We ran HSE06-D3(BJ)//r²SCAN+rVV10 on the reaction O-H* + Ru(tmm)(CO)3 → O-Ru(CO)3(tmm·H)* (Ru(tmm)(CO)3 = tricarbonyl(trimethylenemethane)ruthenium) at a full inhibitor layer of (dimethylamino)trimethylsilane (bound by SiMe3(NMe2) + H* → SiC3H9* + C2H7N; 3.9 per nm²), less one molecule per cell, on a-Ta2O5 with a surface OH coverage of 4.7 per nm² (A = 1.27 nm² per cell) (remark: not checked against measurements; one patch of a glass that a learned potential made; the slab has a lower form) and found that its transition-state energy (relative to the separated reactants) is 1.38 eV, its activation barrier (from the adsorbed state) is 1.92 eV, its shift of the transition-state energy by the inhibitor (inhibited less uninhibited surface, each at its best site) is 1.24 eV and its reaction energy (from the separated reactants to the adsorbed products) is 0.55 eV. When the gas-phase reaction AlMe3(NH2Me) → AlMe3 + MeNH2 is calculated with CCSD(T)//PBE0-D3(BJ), the bond dissociation enthalpy at 298 K is 112.7 kJ/mol. We ran DFT-r2SCAN on an In-for-Hf substitution in m-hafnium oxide and found that its Bader charge of the In atom (defect charge +1) is 2.01 e and its Bader charge of the In atom (defect charge -1) is 2.03 e. When an Au-for-C substitution in 4H-silicon carbide in P63mc (4H polytype, +1 charge state at the carbon h site) is calculated with r²SCAN + T-matrix (remark: not checked against measurements; the defect's scattering is probably a little low; a weak resonance can come from the cell's size), the resonant phonon-scattering frequency is 1.4 THz. When [Cu(H2PO2)(H2O)5]⁺(aq) (octahedral, doublet, ligand bound by 1 O; ligand, in any protonation state: hypophosphite) is calculated with ωB97M-V/SMD//B3LYP-D4 with no outer waters, the HOMO energy is -10.500 eV, the LUMO energy (may be a diffuse state) is -0.806 eV, the continuum solvation energy is -349.5 kJ/mol and the dipole moment (about the center of mass) is 11.27 D. We ran r²SCAN+rVV10 on the reaction N-H* + GeH4 → N-GeH3* + H2 on amorphous Si3N4 surface with 4.3 NH2 nm⁻² and 4.3 NH nm⁻² (A = 1.16 nm² per cell) (remark: not checked against measurements; its edge-sharing tetrahedra may be unusually reactive; one patch of a glass that a learned potential made; the slab has a lower form) and found that its reaction energy (from the separated reactants to the adsorbed products) is -0.09 eV, its reaction energy (from the separated reactants to the separated products) is 0.02 eV and its desorption energy of the gaseous product is 0.10 eV. When a Pt-for-Mg substitution in rocksalt magnesium oxide (charge state +2, free-carrier scattering neglected, defect concentration 1 × 10²⁰ cm⁻³) is calculated with r²SCAN + T-matrix and Boltzmann transport (remark: this method missed its lab check on dopants that give free carriers; the defect's scattering is probably a little low), the lattice thermal conductivity at 300 K (free paths limited by boundaries to 20 nm) is 15.9 W/(m K), the lattice thermal conductivity at 300 K (free paths limited by boundaries to 100 nm) is 23.3 W/(m K) and the lattice thermal conductivity at 300 K (free paths limited by boundaries to 1000 nm) is 29.4 W/(m K). When the reaction H* + H* → H2(g) (recombinative desorption) at the two atoms of one dimer (Si-H and Si-H) on otherwise clean Si(001)-2×1 with one P atom substituted at the nearest equivalent top-layer site that is not bonded to the site (A = 2.36 nm² per surface cell) is calculated with RPBE//r²SCAN+rVV10 (remark: r2SCAN+rVV10 missed its lab check on barriers), the activation barrier is 2.43 eV and the reverse barrier (from the adsorbed products) is 0.68 eV. When the reaction HfCp(OMe)3 → C8H13HfO3* + H* (by C-H scission; HfCp(OMe)3 = (cyclopentadienyl)trimethoxohafnium) at a full inhibitor layer of (dimethylamino)trimethylsilane (bound by SiMe3(NMe2) → SiC5H14N* + ½ H2; 1.9 per nm²) on clean Ru(0001) (1.57 nm² periodic slab, gas held at 10 Pa) is calculated with transition-state theory on rev-vdW-DF2//r²SCAN+rVV10 (remark: not checked against measurements; assumes that the H is carried off; the inhibitors move aside, over an unknown barrier; with estimated vibrations), the log10 of the net rate per site in s⁻¹, ignoring competing reactions (150 °C) is -14.1, the log10 of the net rate per site in s⁻¹, ignoring competing reactions (250 °C) is -12.6 and the log10 of the net rate per site in s⁻¹, ignoring competing reactions (350 °C) is -11.5. We ran DFT-PBEsol on the band of the bend of OH bonded to Hf and Si (mixed with the wag of NH2 bonded to Hf and N; 2 modes per cell) at the reacting site after the step O-HfCl3* + N2H4 → O-HfCl2(NHNH2)* + HCl (earlier: HfCl4 binds at O-H and loses Cl as HCl) on α-cristobalite SiO2(101) surface with 4.9 single silanol groups per nm² (in-plane cell area of 1.6 nm²) (remark: such values missed their lab check in r2SCAN+rVV10; the product may have lower forms) and found that its harmonic wavenumber (intensity-weighted mean) is 1048 cm-1. When the reaction Ni(Me-amd)2* + H* → Ni(Me-amd)* + HMe-amd* on Si-terminated NiSi2(111) (HMe-amd: N,N'-dimethylacetamidine, Me-amd: N,N'-dimethylacetamidinate) is calculated with r²SCAN+rVV10//rev-vdW-DF2 (remark: this method puts whole depositions too far uphill), the reaction energy (each species adsorbed separately) is -0.67 eV. We ran r²SCAN + Landauer transport on Mn_Ni substitution at the Σ3 (111)[1-10] STGB in CsCl-type NiAl (segregant areal density 7.04 nm^-2) (remark: this method missed its lab check on pure metals' clean boundaries; what a magnetic solute adds depends strongly on the functional; may not be converged) and found that its specific resistance of one spin channel alone (spin up) is 1.48 fΩ m² and its specific resistance of one spin channel alone (spin down) is 6.41 fΩ m². We ran B2GP-PLYP-D3(BJ)//ωB97X-D3(BJ) on the gas-phase ion-pair formation e⁻ + Zr(tBu)Cl3 → ZrCl3⁻ + tBu⁺ + e⁻ (remark: not checked against measurements; a ground state's spin is unsure; spin-contaminated) and found that its thermochemical threshold energy at 0 K is 8.16 eV. We ran r²SCAN+rVV10 on Pca2₁ ZrO2 with 3.12% Ge on the cation sites (zero stress, single Zr31GeO64 SQS, homogeneous polarization switching via Pbcm, O ions crossing the cation planes) (remark: not checked against measurements) and found that its switching barrier is 134.2 meV per formula unit, its energy of the reversed state relative to the start, with the dopants left in place is 0.1 meV per formula unit and its spontaneous polarization (half the charge switched along c) is 71.2 μC/cm². When 4H-SiC (P63mc) with B on 6.25% of the Si sites (3.0×10²¹ cm⁻³) (periodic array of neutral dopants, site beside 4 C (hexagonal), at the undoped r2SCAN lattice, site symmetry 3m, no spin-orbit coupling) is calculated with LAK on r²SCAN geometries (remark: not checked against measurements; another form is close in energy, and other methods may prefer it), the shift on doping of the lowest level into which the valence band edge splits is -0.394 eV, the spectral weight of the lowest level into which the valence band edge splits is 12 %, the shift on doping of the second-lowest level into which the valence band edge splits is 0.327 eV and the spectral weight of the second-lowest level into which the valence band edge splits is 86 %. When the reaction Al(CH3)3* + CuCl* → Al(CH3)3Cl* + Cu* on Cu(111) is calculated with RPBE//rev-vdW-DF2 (remark: the path may rise further; a lower minimum lies just before the saddle; only an estimate, as no saddle converged; the top lies below the separated reactants or products), the activation barrier from the separately adsorbed reactants is -0.11 eV.